{"formula": "zincblende SiGe", "case": "Mn_i, an ordered alloy, charge +1, spin 2, about C3v symmetry, nucleus: Ge with 4 Si at 2.39 to 2.40 Å, 4.9 Å from the atom with the most spin, mean of 3 alike", "xc": "HSE06 hybrid DFT", "net spin on the atom (in its Voronoi cell) [electrons]": 0.012, "net s spin on the atom (in its PAW sphere) [electrons]": 0.002, "net p spin on the atom (in its PAW sphere) [electrons]": 0.008}
{"formula": "a-InGaZnO (In:Ga:Zn = 10:1:1)", "case": "O atom (bonded to 3 In and 1 Ga; 3.20 Å from the defect) at an O vacancy holding one H (charge +1; as H on metal; the missing O was bonded to 2 In and 1 Ga; nearest metals In at 1.8 Å, In at 2.2 Å, Ga at 2.8 Å, In at 3.2 Å and In at 3.6 Å)", "xc": "r2SCAN meta-GGA", "remark": "not checked against measurements; a learned potential made the glass; without the cell's charged background, about 0.2 eV higher per unit of positive charge; with the core hole its sign may differ", "initial-state O 1s binding-energy shift (relative to its element's mean in the defect-free film) [eV]": -0.09, "initial-state O 1s binding-energy shift (relative to the same atom without the defect) [eV]": -0.22}
{"formula": "Sr-Sn co-doped wurtzite AlN with 8.33% Sr and 8.33% Sn on the cation sites", "case": "fully relaxed, one Al40Sr4Sn4N48 SQS, uniform switching through the layered hexagonal (P6_3/mmc) structure", "xc": "r²SCAN+rVV10", "remark": "this method missed its lab check; real films switch at far lower fields", "intrinsic coercive field from the path's steepest slope (forward) [MV/cm]": 33.5, "intrinsic coercive field from the path's steepest slope (backward) [MV/cm]": 32.1}
{"formula": "gaseous MoO2Cl(NEtMe)", "case": "name: chloro(ethylmethylamido)dioxomolybdenum", "xc": "G0W0@ωB97X-D3(BJ)//ωB97X-D3(BJ)", "remark": "not checked against measurements", "binding energy of occupied level 7 (counted from the highest, with levels of like energy grouped) [eV]": 13.3, "binding energy of occupied level 8 (counted from the highest, with levels of like energy grouped) [eV]": 13.5, "binding energy of occupied level 9 (counted from the highest, with levels of like energy grouped) [eV]": 13.6, "binding energy of occupied level 10 (counted from the highest, with levels of like energy grouped) [eV]": 14.0, "binding energy of occupied level 11 (counted from the highest, with levels of like energy grouped) [eV]": 14.4, "binding energy of occupied level 12 (counted from the highest, with levels of like energy grouped) [eV]": 14.6}
{"formula": "aqueous [BaCl(H2O)7]⁺ ion", "case": "DD-8 geometry, singlet", "xc": "ωB97M-V/SMD//B3LYP-D4 with 12 explicit outer waters", "remark": "a structure keeps a stray imaginary mode", "total intrinsic atomic orbital charge on the outer waters [e]": 0.25}
{"formula": "TiB2", "sg": "P6/mmm", "case": "dissolved Mg, rich limits set by the pure elements or spontaneous vacancies, ignoring other compounds", "xc": "r2SCAN meta-GGA", "remark": "this method missed its lab check; may not be converged with the cell's size; this route is in doubt", "equilibrium activation energy of diffusion by Ti vacancies, from its most stable site (Ti-rich) [eV]": 11.11, "equilibrium activation energy of diffusion by Ti vacancies, from its most stable site (B-rich) [eV]": 7.75}
{"formula": "Mg at the coincidence-site interface formed by Ru(0001) and wurtzite-type AlN(000-1) with N termination", "case": "interfacial solute density of one atom per 0.76 nm², 4:3 surface cells in coincidence at 30°, AlN side strained by 0.5% and 0.5%", "xc": "DFT (PBEsol)", "remark": "not checked against measurements; an idealized interface, with no sites tried inside the AlN", "segregation energy from a substitutional site in bulk Ru (negative if bound) (most stable site) [eV]": -1.84}
{"formula": "gaseous BCl2(NiPr2)⁻", "case": "doublet, anion of: dichloro(diisopropylamino)borane", "xc": "ωB97X-D3(BJ)", "remark": "the ion is at best metastable", "highest Hirshfeld spin population on one Cl atom": 0.11, "Hirshfeld spin population on the diisopropylamido ligand": 0.18}
{"formula": "Zr", "sg": "P6_3/mmc", "case": "iridium impurity atoms dissolved", "xc": "r2SCAN meta-GGA", "remark": "this method missed its lab check on differences between solutes", "equilibrium activation energy of diffusion by vacancies, from its most stable site [eV]": 3.07}
{"formula": "clean (001) face of HfO2 in the monoclinic phase", "case": "F atom (bonded to 2 Hf of the surface) of reacted MoF6 (split into F4Mo (on Hf and O) and 2 × F (on Hf)), adsorbed at a surface density of 0.95 × 10¹⁴ per cm²", "xc": "PBEsol ΔSCF on r²SCAN+rVV10 geometries", "remark": "its lab check passed, but had no case like this; the surface is metastable, as it has a lower form; other products may be lower", "core-level F 1s binding energy (from the vacuum level of the adsorbate-free surface, calibrated to one measured line) [eV]": 690.25}
{"formula": "amorphous indium-zinc oxide (1:3 In:Zn)", "case": "metal atom (of those within 4 Å) whose 1s level changes most at an O vacancy (charge +2)", "xc": "r²SCAN ΔSCF", "remark": "not checked against measurements; a learned potential made the glass; without the cell's charged background, about 0.2 eV higher per unit of positive charge; some sites include a lasting rearrangement of the glass", "core-level Zn 2p binding-energy shift (relative to its element's mean in the defect-free film, mean over 31 sites where that is Zn) [eV]": 0.50, "core-level Zn 2p binding-energy shift (relative to its element's mean in the defect-free film, lowest of 31 sites where that is Zn) [eV]": 0.01, "core-level Zn 2p binding-energy shift (relative to its element's mean in the defect-free film, highest of 31 sites where that is Zn) [eV]": 0.94, "core-level Zn 2p binding-energy shift (relative to its element's mean in the defect-free film, mean over the 18 sites where it's bonded to 3 O) [eV]": 0.65, "core-level Zn 2p binding-energy shift (relative to its element's mean in the defect-free film, mean over the 13 sites where it's bonded to 4 O) [eV]": 0.30}
{"formula": "wurtzite Al0.67Sc0.33N(0001) capacitor with short-circuited Pt(111) electrodes", "case": "8 cation planes thick, ordered alloy with zigzag chains of the rarer cation, fcc Pt strained to fit the film, single domain, with 1/3 O added for each outermost cation at its top interface, polarized away from the top interface, planes counted from the interface that the polarization points away from", "xc": "r²SCAN+rVV10", "remark": "not checked against measurements; an interface reacted", "mean cation Bader charge in cation plane 7 [e]": 2.23, "mean cation Bader charge in cation plane 8 [e]": 2.18}
{"formula": "wurtzite BeO", "sg": "P63mc", "case": "interstitial H, net spin 1 μB at charge 0 and 0 μB at charge -1", "xc": "HISS", "remark": "one charge is never the lowest (negative U); such values missed their lab check", "emission width at 0 K (electron capture at charge 0) [eV]": 1.15, "emission width at 0 K (hole capture at charge -1) [eV]": 1.15}
{"formula": "bare (001) surface of C54-TiSi2", "case": "surface Ti atom (bonded to 7 Si, and to F and C of the adsorbate; level with the adsorbate-free surface's top heavy atom; one of 2 alike) beside intact adsorbed CF2, adsorbed at a surface density of 0.64 × 10¹⁴ per cm²", "xc": "RPBE ΔSCF on r²SCAN+rVV10 geometries", "remark": "its lab check passed, but had no case like this; the thin slab distorts; the surface is metastable, as it has a lower form; its calibration, in a metal, may not carry over; at best metastable, as a reacted form is lower", "core-level Ti 2p3/2 binding energy (from the Fermi level, calibrated to one measured line) [eV]": 453.87}
{"formula": "(000-1)-oriented 4H-SiC in which every outermost carbon atom carries one hydrogen atom", "case": "etch step (*Si)CH3 → *SiH + CH2(g) (CH2 leaving; once the site has reacted with 2 H2), computational cell spanning 0.98 nm² in the surface plane", "xc": "RPBE//r²SCAN+rVV10", "remark": "r2SCAN+rVV10 missed its lab check on desorption; may include the relief of strain in an etched pit; on the hexagonally stacked one of this polytype's two terraces", "reaction energy (to the separated products) [eV]": 4.10}
{"formula": "Mg solute atom in the Σ7 (321)/[-111] symmetric tilt GB in face-centred cubic Rh", "case": "one solute per 0.81 nm² of GB, occupying the most loosely packed Rh site", "xc": "r2SCAN meta-GGA", "remark": "this method missed its lab check", "segregation energy from a substitutional site in bulk Rh (negative if bound) [eV]": -0.10}